compound; symmetry; functional; atomic volume [A^3/atom]
BaAgZn6; P4/mmm; HSE; 21.5
orthorhombic Au1 Ba1 Te3 Y1; Cmcm, no. 63; GGA-PBEsol; 30.6